DFT results

Compound & Space group & Case & Functional & Remark & Result \\
\hline
gaseous BMe(OMe)2⁺ & - & doublet, cation of: dimethoxy(methyl)borane & ωB97X-D3(BJ) & - & net atomic charge of boron in the Hirshfeld scheme 0.33 e; Hirshfeld charge of the methyl ligand 0.08 e; least positive Hirshfeld partial charge on a methoxide ligand 0.08 e; highest net Hirshfeld charge of any OCH3 ligand 0.51 e; net Hirshfeld spin population at the B site 0.02; Hirshfeld spin population of the methyl group 0.04 \\
hydroxylated wurtzite ZnO(0001) with 5.6 bridging OH/nm² & - & reaction O-H* + InEt3 → O-InEt2* + C2H6 (first ligand exchange), slab model with a 1.08 nm² lateral cell & r2SCAN+rVV10 & the polar slab has an unscreened field & zero-point correction to the activation barrier (from an intermediate) -0.12 eV; zero-point energy correction to the transition-state energy relative to the separated reactants 0.03 eV; zero-point vibrational contribution to ΔE_ads in the pre-reaction state 0.04 eV; zero-point energy correction to the reaction energy from the separated reactants to the separated products 0.08 eV \\
V_O–S complex near the a-Al₂O₃/a-In₃GaZn₂O₈ interface & - & 0.4 Å into the a-In₃GaZn₂O₈ from interface 1 & HISS & one site in one model; a lower structure may be missing; not checked against measurements & Eb(S) at EF = EC of a-In₃GaZn₂O₈ (vs. free S atom, Eb > 0 means bound) 3.44 eV \\
amorphous InGaZnO₄ (a-InGaZnO₄) & - & O atom (neighbours Ga at 1.84 Å (which has 4 O), Ga at 1.84 Å (4 O), Zn at 2.03 Å (4 O); 3.77 Å from the defect) at an O vacancy (charge 0; the missing O was bonded to 1 In and 2 Ga; nearest metals Ga at 1.9 Å, In at 2.2 Å, Ga at 3.0 Å, In at 3.0 Å and Zn at 3.5 Å), broadening of 1 eV, energy axis shifted so the ZnO peak matches experiment & LAK with a full core hole on r2SCAN geometries & such values missed their lab check; a learned potential made the glass; includes a lasting rearrangement of the glass & leading-edge position of the O K-edge XAS at σ_abs = 0.25 Mb 532.68 eV; center of gravity of the O K-edge absorption from 528 to 548 eV 538.65 eV; location of the 1st of 4 maxima in the O K-edge absorption cross-section 535.0 eV; energy of the 2nd of 4 maxima in the oxygen K-edge X-ray absorption spectrum 537.1 eV; O K-edge XAS peak energy E_peak (3rd of 4) 540.9 eV; 4th peak energy in O K-XANES (of 4 peaks) 544.9 eV \\
alpha-quartz silica & P3₂21 & O-site C (C_{O}), total spin moment of 1 μB in the -1 charge state and 0 μB in the -2 charge state & HISS & one vibration describes it poorly; such values missed their lab check & Huang–Rhys factor S for relaxation in charge state -1 from the geometry of charge state -2 23; ħω_eff, charge state q = -1, along the -1/-2 configuration coordinate 78 meV; Huang–Rhys factor S for relaxation in charge state -2 from the geometry of charge state -1 35; ħω_eff, charge state q = -2, along the -1/-2 configuration coordinate 64 meV; photoluminescence linewidth at 0 K for recombination of a valence-band hole with the defect in charge state -2 0.55 eV \\
interstitial Cu atom in phosphosilicate glass with P/Si ratio 1/8 & - & midgap Fermi level & PBEsol on r2SCAN geometries & not checked against measurements; the glass is a bond-switching model & lowest-energy charge state 1 e \\
silicon (Si) & - & Fe interstitial defect (Feᵢ), charge +1, spin 3/2, about C3v symmetry, nucleus: Si with 4 Si at 2.35 to 2.39 Å and 1 Fe at 2.78 Å, 2.78 Å from the atom with the most spin, mean of 3 alike & HSE06 & the isotropic part lacks core polarization & Fermi-contact hyperfine coupling a for silicon-29 -4.22 MHz; axial component b of the ²⁹Si hyperfine tensor (A∥ = a + 2b) 0.73 MHz \\
gaseous In(nBu)Cl2 & - & - & PBE0-D3(BJ) & - & permanent electric dipole moment 4.38 D; energy of the highest-lying occupied molecular orbital -8.10 eV; theoretical HOMO–LUMO gap 6.51 eV; ZPVE 325.3 kJ mol⁻¹; S°(298 K) 446 J/(mol K); harmonic vibrational frequency of the most intense IR band 360 cm-1 \\
free pair of neutral rubidium and lead atoms & - & lowest state found, V(r)/(Z_1Z_2e²/4πε_0r) & scalar-relativistic r2SCAN & not checked against measurements; lacks spin-orbit coupling, which matters here & interatomic screening function at 1.8 Å separation 0.000600; interatomic screening function at 2 Å separation 0.000333; interatomic screening function at 2.2 Å separation 0.000178; interatomic screening function at 2.4 Å separation 7.45e-05; interatomic screening function at 2.6 Å separation -1.44e-06; interatomic screening function at 2.8 Å separation -5.15e-05 \\
Cl substituting for Si at the metastable form of the coincidence interface of tetragonal MoSi2(110) with O-terminated α-quartz SiO2(0001) & - & substituting for Si 0.4 Å from the interface plane, towards the SiO2, one solute atom per 1.59 nm², matched at 9:7 surface cells, rotated by 19°, SiO2 strained by 4.4% and 4% & r2SCAN & not checked against measurements; an idealized interface, with no sites tried inside the SiO2; the partner has distorted; the clean interface may be only metastable; the host has moments that may be an artifact; the solute relaxes over 1 Å off that site & segregation energy relative to a substitutional site in bulk MoSi₂ (negative = favorable segregation) -4.49 eV \\
organosilicate glass (SiCOH) with CH3/Si = 1 (Si₂₂C₂₂O₃₃H₆₆ model) & - & one H2O molecule, bottleneck of one cell, d(center–nearest atom) = 1.65 Å in the unperturbed host, guest–host d_min = 2.07 Å for H···H & transition-state theory on r2SCAN+rVV10 & not checked against measurements; the glass is a bond-switching model; may hold only below about 10^4 Pa; a lower path may be missing; uncertain by an order of magnitude or more; a real film may be far more permeable & log10 of that cell's dilute-gas permeability in mol/(m s Pa) at 25 °C -13.4 \\
aluminum-doped tetragonal ZrO₂ (space group P42/nmc) with Al on 6.25% of its cation sites and compensating vacancies on 1.56% of its O sites & - & coherent with the (111) plane of the polar phase at -1% biaxial strain, in its own most stable orientation, one SQS supercell (Zr₃₀Al₂O₆₃) & r2SCAN+rVV10 & - & mean net Bader charge of Al 2.59 e; mean net Bader charge of Zr 2.69 e; mean net Bader charge of O -1.36 e \\
β-Si₃N₄(0001), surface coverage 6.0 NH₂ nm⁻² and 6.0 NH nm⁻² & - & reaction N-H* + SiMe3(NEt2) → N-SiMe3* + HNEt2 (first ligand exchange), slab model with a 1.50 nm² lateral cell & rev-vdW-DF2//r2SCAN+rVV10 & r2SCAN+rVV10 missed its lab check on barriers; a higher saddle may lie on the way; the by-product is still bonded & reverse activation energy from the adsorbed products 0.06 eV \\
monoclinic HfO2 & P21/c & F on O's site next to interstitial N, charge +1, spin 1/2, on the O site with 3 Hf at a mean 2.08 Å, about C1 symmetry, nucleus: Hf with 6 O at 2.11 to 2.21 Å, 1 N at 2.20 Å and 1 F at 2.26 Å, 2.2 Å from the atom with the most spin & r2SCAN on HSE06 geometries & this charge is never the stable one; the isotropic part lacks core polarization & A_iso(¹⁷⁷Hf) -14.2 MHz; ¹⁷⁷Hf anisotropic hyperfine parameter b (A∥ = a + 2b) 0.58 MHz \\
β-Ga₂O₃ (C2/m) containing Sb_Ga defects at 9.5×10²⁰ cm⁻³ (2.5% of all Ga sites) & - & neutral dopants periodically arranged on Cs sites with 6-fold oxygen coordination, undoped lattice constants from r2SCAN, SOC omitted & TASK on r2SCAN geometries & not checked against measurements & v_doped/v_undoped (conduction band velocity, supercell folding corrected, at the filling level for one electron per dopant) 0.94; unfolded conduction-band spectral weight at the Fermi level expected for one electron per dopant 87 %; fraction of conduction-band weight on antimony at the level one electron per dopant would fill to 2.2 %; CB weight on replaced host atom (undoped, at EF for n = N_dopant) 1.3 % \\
gaseous CF4 & - & - & PBE0-D3(BJ) & - & permanent electric dipole moment 0.00 D; energy of the highest-lying occupied molecular orbital -12.65 eV; theoretical HOMO–LUMO gap 12.66 eV; ZPVE 45.1 kJ mol⁻¹; S°(298 K) 261 J/(mol K); harmonic vibrational frequency of the most intense IR band 1286 cm-1 \\
gas-phase EI fragmentation pathway LaCl₂ + e⁻ → LaCl + Cl⁺ + 2e⁻ & - & - & CCSD(T)//ωB97X-D3(BJ) & not checked against measurements; a ground state's spin is unsure & thermodynamic threshold (T = 0 K) 18.02 eV \\
monoclinic ordered Hf₀.₅Zr₀.₅O₂ & Pc & C-N pair (C_{O}–N_{O}), polar orthorhombic phase, Hf and Zr in alternate (001) planes, charge -1, on the O site with 2 Hf at 2.12 to 2.24 Å and 2 Zr at 2.15 to 2.26 Å and the O site with 2 Zr at 2.04 to 2.16 Å and 1 Hf at 2.13 Å, atom: C with 1 N at 1.52 Å, 4 Zr at 2.21 to 2.88 Å and 2 Hf at 2.31 to 2.90 Å, part of the defect & r2SCAN & - & C Bader charge q (ground state) -1.02 e \\
interstitial O in a stack of monoclinic HfO2(001) between TaN(001) electrodes & - & 1.9 Å from the electrode's outer plane at interface 1, 7.5×10¹³ per cm² & LAK & one site in one model; the defect moves or rebonds away from this site & electron transfer to the electrode from the defect (QTAIM/Bader), number of electrons 0.00; oxygen Bader charge -1.33 e \\
isolated Mo adatom at the A step of stepped Ru(0001) (square microfacet) & - & - & transition-state theory on PBEsol & the same calculation in r2SCAN+rVV10 missed its lab check on barriers & adatom jump rate per path on the terrace at 25 °C 360 s⁻¹; adatom jump rate per path on the terrace at 100 °C 35000 s⁻¹; adatom jump rate per path on the terrace at 250 °C 6.6e+06 s⁻¹; adatom jump rate per path on the terrace at 400 °C 1.2e+08 s⁻¹ \\
a-InGaO (In:Ga = 3:1) & - & In atom (bonded to 6 O; 3.47 Å from the defect) at interstitial H (charge -1; as H on metal; nearest metals Ga at 1.7 Å, In at 1.7 Å, Ga at 2.6 Å, In at 2.9 Å and In at 3.4 Å) & r2SCAN & not checked against measurements; a learned potential made the glass; usually not the lowest form at this charge; includes a lasting rearrangement of the glass; without the cell's charged background, about 0.2 eV higher per unit of positive charge; with the core hole its sign may differ & In 1s binding energy shift without final-state effects, relative to the In average in the defect-free film 0.13 eV; initial-state In 1s core-level binding energy shift relative to the same atom in the defect-free structure 0.00 eV \\
cleavage of the Si–O bond by HF in water for the SiF₃-OSi(OH)₃ cluster model of SiO₂ & - & 3 added explicit waters, c(etchant) = 1 mol/L, along the associative path & ωB97M-V/C-PCM//B3LYP-D4 & this method missed its lab check & G(reactant complex) − G(separated reactants) at 25 °C 24.1 kJ mol⁻¹; Gibbs free energy difference ΔG at 25 °C of transition state 1 (Si-F formation accompanied by H transfer) with respect to the sum of the isolated reactants 33.9 kJ mol⁻¹; free energy of intermediate 1 (adduct) at 25 °C with respect to the separated reactants 2.7 kJ mol⁻¹; ΔG(separated reactants → TS2) for Si–O bond formation with transfer of H at 25 °C 34.0 kJ mol⁻¹; free energy of intermediate 2 (an adduct) with respect to the isolated reactants at 25 °C 31.9 kJ mol⁻¹; free energy of adduct intermediate IM3 with respect to the isolated reactants at 25 °C 3.8 kJ mol⁻¹ \\
a-Ta₂O₅ with a surface OH coverage of 4.7 per nm² & - & reaction O-H* + Ru(EtCp)2 → O-Ru(EtCp)* + EtCpH (Ru(EtCp)2 = bis(ethylcyclopentadienyl)ruthenium) at a full inhibitor layer of butanethiol (bound by BuSH + OH* → C4H9S* + H2O; 3.1 per nm²), less one molecule per cell,, 1.27 nm² of surface per supercell & optB88-vdW//r2SCAN+rVV10 & not checked against measurements; one patch of a glass that a learned potential made; the slab has a lower form & energy change of reaction from isolated reactants to adsorbed products -0.62 eV; overall reaction energy, separated reactants to separated products 0.72 eV \\
a-In–Ga–Zn–O with cation ratio In:Ga:Zn = 2:2:1 & - & O atom (bonded to 2 In and 1 Ga at 1.84 to 2.26 Å), quenched structure 3, no defects & LAK on r2SCAN geometries & such values missed their lab check; a learned potential made the glass & C_Q (e²qQ/h) of ¹⁷O 4.31 MHz \\
(2×1)-reconstructed Si₀.₅Ge₀.₅(100) surface with each dimer atom terminated by one hydrogen atom & - & etch step (*Ge)(*GeH)(*Si)Si(OH) + H2O(g) → (*Ge)(*GeH)Si(OH)2 + *SiH (H2O breaking the Si-Si back bond), reacting Si initially bonded to O (1.66 Å), Si (2.36 Å), Ge (2.40 Å) and Ge (2.47 Å), breaking the 2.36 Å bond, cell area 1.22 nm² & transition-state theory on rev-vdW-DF2//r2SCAN+rVV10 & r2SCAN+rVV10 missed its lab check on barriers; one random arrangement of the alloy & log₁₀ of the barrier-crossing rate (s⁻¹ per free site) from the gas phase at 25 °C and 1 Torr -15.8; log₁₀ of the barrier-crossing rate (s⁻¹ per free site) from the gas phase at 250 °C and 1 Torr -8.2; log₁₀ of the barrier-crossing rate (s⁻¹ per free site) from the gas phase at 600 °C and 1 Torr -4.0; log10(k/s⁻¹) for barrier crossing from the adsorbed state at 25 °C -13.3; log10(k/s⁻¹) for barrier crossing from the adsorbed state at 250 °C -2.7; log10(k/s⁻¹) for barrier crossing from the adsorbed state at 600 °C 3.0 \\
reaction of HF₂⁻ with Ge(GeH₃)F₂-H (a germanium cluster model) in water that breaks the Ge–H bond & - & 3 added explicit waters, c(etchant) = 1 mol/L, along the associative path & PBE0-D3(BJ)/SMD//B3LYP-D4 & this method missed its lab check & G(reactant complex) − G(separated reactants) at 25 °C 28.9 kJ mol⁻¹; free energy of intermediate 1 (adduct) at 25 °C with respect to the separated reactants 15.5 kJ mol⁻¹; free energy of intermediate 2 (an adduct) with respect to the isolated reactants at 25 °C 66.4 kJ mol⁻¹; Gibbs energy of the third transition state relative to the separated reactants (Ge-H breaks and H transfer, 25 °C) 106.1 kJ/mol; free energy of the product complex with respect to the isolated reactants at 25 °C -12.6 kJ mol⁻¹ \\
a-In–Ga–Zn–O with cation ratio In:Ga:Zn = 3:1:2 & - & O atom (bonded to 1 Ga and 3 Zn; 3.00 Å from the defect) at an O vacancy (charge +2; the missing O was bonded to 1 In, 1 Ga and 2 Zn; nearest metals Ga at 1.9 Å, In at 2.4 Å, Zn at 2.4 Å, Zn at 2.9 Å and Zn at 3.0 Å) & LAK on r2SCAN geometries & such values missed their lab check; a learned potential made the glass; includes a lasting rearrangement of the glass & C_Q (e²qQ/h) of ¹⁷O 3.51 MHz \\
wurtzite Al0.83Sc0.17N with Ga on 8.33% of the cation sites & - & stress-free, one quasi-random Al36Sc8Ga4N48 cell & r2SCAN+rVV10 & this method missed its lab check & ion-clamped dielectric constant perpendicular to c 4.69; εzz^∞ (z ∥ c) 4.89 \\
decomposition of adsorbed CH₂CHCHCCHCH to adsorbed CHCHCCHCH and adsorbed CH₂ on the Cu(111) surface & - & - & r2SCAN+rVV10//rev-vdW-DF2 & the same calculation in rev-vdW-DF2 missed its lab check; the saddle has no imaginary mode on a rigid slab & activation energy (Ea) relative to the adsorbed reactant state 1.45 eV \\
gaseous RuH(PF3)4 & - & name: hydridotetrakis(trifluorophosphine)ruthenium & B2GP-PLYP-D3(BJ)//ωB97X-D3(BJ) & not checked against measurements & vertical ionization energy 8.25 eV; adiabatic IE 7.36 eV; E(neutral) − E(anion) with both at the neutral equilibrium geometry 2.71 eV; electron affinity (adiabatic) 3.65 eV; negative-ion vertical detachment energy 4.93 eV \\
one Ge atom in Al(111) (substitutional site, top surface layer) & - & - & rev-vdW-DF2 & this method missed its lab check on pure metals & Ge-for-Al substitution energy vs. solid germanium and aluminum 0.10 eV; energy change on moving the impurity to this site from an equivalent site 4.7 Å below the surface -0.30 eV \\
gaseous propionic acid (EtCOOH) & - & C atom (bonded to 2 H and 2 C), isolated, in vacuum & r2SCAN on r2SCAN+rVV10 geometries & - & ground-state q_Bader(C) 0.00 e; C Bader charge (core-hole state, incl. hole charge) -1.08 e \\